Simulation summary

crystal; case; method; result
cation-anion co-doped ZrO2 (Sc on 6.25% of metal sites, Cl on 3.12% of anion sites) in the antipolar orthorhombic Pbca phase; stress-free, one quasi-random Zr30Sc2O62Cl2 cell; r²SCAN+rVV10; "Q_Bader(Sc), mean 2.08 e; Q_Bader(Zr), mean 2.68 e; Q_Bader(O), mean -1.34 e; Q_Bader(Cl), mean -0.70 e"
antipolar orthorhombic (Pbca) HfO2 with Sc on 6.25% of the cation sites and compensating vacancies on 1.56% of the O sites; clamped to the polar phase's (111) plane at +2% biaxial strain, in its own lowest orientation, one quasi-random Hf30Sc2O63 cell; r²SCAN+rVV10; "Q_Bader(Sc), mean 2.12 e; Q_Bader(Hf), mean 2.73 e; Q_Bader(O), mean -1.37 e"
(Sc, P)-codoped t-HfO2 (P42/nmc) with dopants on 3.12% and 3.12% of cation sites, respectively; stress-free, one quasi-random Hf30ScPO64 cell; r²SCAN+rVV10; "Q_Bader(Sc), mean 2.14 e; Q_Bader(Hf), mean 2.74 e; Q_Bader(P), mean 3.87 e; Q_Bader(O), mean -1.38 e"
antipolar orthorhombic (Pbca) ZrO2 with Sc on 3.12% of the cation sites and H on 1.56% of the anion sites; stress-free, one quasi-random Zr31ScO63H cell; r²SCAN+rVV10; "Q_Bader(Sc), mean 2.11 e; Q_Bader(Zr), mean 2.69 e; Q_Bader(O), mean -1.35 e; Q_Bader(H), mean -0.65 e"